* N2O* → NO* + N* on Ru(0001) with 3.1 Me-amd per nm², 1.59 nm² cell, Me-amd: N,N'-dimethylacetamidinate: rev-vdW-DF2 (remark: not checked against measurements; the layer rearranges into a higher form than its reference, and a lower one may exist) reaction energy (each species adsorbed separately) -2.29 eV
* In-on-P substitution close to the interface of a pseudomorphic In0.5Ga0.5As layer on InP(001), interface 1, 8.1 Å into InP, 4×In coordination: r2SCAN meta-GGA (remark: one site in one model; shallow levels aren't counted) stable charge across the gap of In0.5Ga0.5As 0.00 e
* the aqueous oxidation of the Ge-Ge bond of Ge(OH)F2-GeH3 (a cluster model of germanium) by peracetic acid, 3 further explicit waters, etchant at 1 mol/L, multistep oxidation: ωB97M-V/SMD//B3LYP-D4 (remark: this method missed its lab check; B3LYP-D4 and ωB97M-V disagree, so the saddle may be misplaced; ωB97M-V's barriers for Ge and SiGe are far above those from measured etch rates) Gibbs energy barrier at 25 °C (largest rise from the reactants or any minimum reached first) 94.5 kJ/mol, log10 of the Eyring rate per bond in s⁻¹ (25 °C, 1 mol/L of etchant) -3.8, log10 of the second-order Eyring rate constant per bond in L mol⁻¹ s⁻¹ (25 °C, dilute limit) -3.8
* diffusion of the pair of substitutional Ag and a vacancy on Al sites along the Σ5 (310)[001] symmetric tilt grain boundary in CsCl-type IrAl: DFT (PBEsol) (remark: not checked against measurements; a path might leave an antisite behind) migration barrier (along [1-30]) 5.15 eV, migration barrier in the easiest direction minus the bulk's -1.67 eV, migration barrier in the easiest direction minus the bulk's, plus the segregation energy -2.19 eV
* trigonal Ta2C (space group P-3m1), carbon-site zinc (Zn_C): RPBE on r2SCAN geometries (remark: not checked against measurements) solution energy (against bulk Zn and diamond) 6.12 eV
* bare NiSi(010), in the setting Pnma, whose b is the shortest axis, Ru atom (bonded to H and 6 C, and to 2 Si and Ni of the surface) of intact adsorbed RuCp2, coverage 0.89 per nm²: PBEsol ΔSCF on r2SCAN+rVV10 geometries (remark: its lab check passed, but had no case like this; the thin slab distorts; the surface is metastable, as it has a lower form; partly dissociated, with a bond stretched by over 18%; its calibration, in a metal, may not carry over; less sure for a transition metal in a compound) core-level Ru 3d5/2 binding energy (from the Fermi level, calibrated to one measured line) 279.99 eV
* O migration toward the surface in the Al-terminated γ-TiAl(110) slab, indices of the four-atom cell, the most weakly bound atom of an adsorbed layer of 4.4 O atoms/nm² (3 per cell), with the others left on the surface, from its most stable site 2.15 to 5 Å deep to that up to 2.15 Å deep: RPBE on rescaled rev-vdW-DF2 geometries (remark: not checked against measurements; the shallow and deep sites lie at nearly one depth; not the effective barrier, as the route passes a lower minimum that would trap the atom) energy of the saddle point relative to the starting site (without zero-point energy) 0.83 eV
* H3O⁺-assisted hydrolysis of Hf(OH)F2–OHf(OH)3 (a cluster mimicking HfO2) at the Hf–O bond in water, hydrolytic pathway, 1 M etchant, 3 added explicit waters: ωB97M-V/C-PCM//B3LYP-D4 (remark: this method missed its lab check; the metal has fewer neighbors than in many solids, so may react far more easily than its film; the metal may hold too few waters; ωB97M-V's barriers on metals are below measured ones; forms with a further bridge, which can be much lower, were left out) Gibbs energy barrier at 25 °C (largest rise from the reactants or any minimum reached first) 73.7 kJ/mol, log10 of the Eyring rate per bond in s⁻¹ (25 °C, 1 mol/L of etchant) -0.1